Simulation summary

- the aqueous cleavage of the Si-O bond of Si(OSiH3)2(OH)-OSiH3 (a cluster model of SiO2) by H2PO4⁻, 3 further explicit waters, etchant at 1 mol/L, associative path: LC-ωPBE-D3(BJ)/SMD//B3LYP-D4 (remark: this method missed its lab check) Gibbs energy of the reactant complex relative to the separated reactants (25 °C) 7.0 kJ/mol, Gibbs energy of the first transition state relative to the separated reactants (Si-O forms, 25 °C) 45.9 kJ/mol, Gibbs energy of the intermediate relative to the separated reactants (adduct, 25 °C) 32.7 kJ/mol, Gibbs energy of the second transition state relative to the separated reactants (Si-O breaks and H transfer, 25 °C) 54.7 kJ/mol, Gibbs energy of the product complex relative to the separated reactants (25 °C) 20.6 kJ/mol